When U2Mo3Ge4 in P21/c, #14 is calculated with DFT-r2SCAN, the mean atoms-in-molecules (AIM) basin volume for U is 20.3 Å3, the mean atoms-in-molecules (AIM) basin volume for Mo is 16.8 Å3 and the mean atoms-in-molecules (AIM) basin volume for Ge is 17.7 Å3.
We ran DFT-r2SCAN on Am3NbO6 in P21/c and found that its mean atoms-in-molecules (AIM) basin volume for Am is 18.9 Å3, its mean atoms-in-molecules (AIM) basin volume for Nb is 9.2 Å3 and its mean atoms-in-molecules (AIM) basin volume for O is 13.1 Å3.
We ran DFT-r2SCAN on Ti2Rh3Ir3 in Pm and found that its mean atoms-in-molecules (AIM) basin volume for Ti is 8.6 Å3, its mean atoms-in-molecules (AIM) basin volume for Rh is 15.0 Å3 and its mean atoms-in-molecules (AIM) basin volume for Ir is 17.1 Å3.
We ran r²SCAN+rVV10 on La9Sb5O5 in P4/n, #85 and found that its mean atoms-in-molecules (AIM) basin volume for La is 22.8 Å3, its mean atoms-in-molecules (AIM) basin volume for Sb is 46.2 Å3 and its mean atoms-in-molecules (AIM) basin volume for O is 14.4 Å3.
When Y2Au5Zn5 in Pmmm, #47 is calculated with DFT-r2SCAN, the mean atoms-in-molecules (AIM) basin volume for Y is 16.3 Å3, the mean atoms-in-molecules (AIM) basin volume for Au is 22.2 Å3 and the mean atoms-in-molecules (AIM) basin volume for Zn is 15.1 Å3.
When Sn2PoS6 in P-31m is calculated with r²SCAN+rVV10, the mean atoms-in-molecules (AIM) basin volume for Sn is 14.7 Å3, the mean atoms-in-molecules (AIM) basin volume for Po is 20.8 Å3 and the mean atoms-in-molecules (AIM) basin volume for S is 28.3 Å3.
We ran r²SCAN+rVV10 on Sr(OH)Br·4H2O in P-1, #2 and found that its mean atoms-in-molecules (AIM) basin volume for Sr is 16.5 Å3, its mean atoms-in-molecules (AIM) basin volume for O is 16.4 Å3, its mean atoms-in-molecules (AIM) basin volume for H is 2.1 Å3 and its mean atoms-in-molecules (AIM) basin volume for Br is 40.4 Å3.
When Ca4PdAu2 in R-3m, #166 is calculated with DFT-r2SCAN, the mean atoms-in-molecules (AIM) basin volume for Ca is 15.6 Å3, the mean atoms-in-molecules (AIM) basin volume for Pd is 30.8 Å3 and the mean atoms-in-molecules (AIM) basin volume for Au is 44.6 Å3.
When C28H40Cl4N2Nb in P1, #1 is calculated with r²SCAN+rVV10, the mean atoms-in-molecules (AIM) basin volume for N is 11.3 Å3, the mean atoms-in-molecules (AIM) basin volume for H is 6.8 Å3, the mean atoms-in-molecules (AIM) basin volume for Nb is 11.3 Å3, the mean atoms-in-molecules (AIM) basin volume for C is 9.4 Å3 and the mean atoms-in-molecules (AIM) basin volume for Cl is 30.9 Å3.
When LaFeRu in Imma, #74 is calculated with DFT-r2SCAN, the mean atoms-in-molecules (AIM) basin volume for La is 20.0 Å3, the mean atoms-in-molecules (AIM) basin volume for Fe is 14.9 Å3 and the mean atoms-in-molecules (AIM) basin volume for Ru is 20.5 Å3.
We ran DFT-r2SCAN on MnNi4Ge in C2/m, #12 and found that its mean atoms-in-molecules (AIM) basin volume for Mn is 10.0 Å3, its mean atoms-in-molecules (AIM) basin volume for Ni is 11.2 Å3 and its mean atoms-in-molecules (AIM) basin volume for Ge is 13.1 Å3.
When SrPd3Ga2 in P6/mmm, #191 is calculated with DFT-r2SCAN, the mean atoms-in-molecules (AIM) basin volume for Sr is 18.6 Å3, the mean atoms-in-molecules (AIM) basin volume for Pd is 20.9 Å3 and the mean atoms-in-molecules (AIM) basin volume for Ga is 14.7 Å3.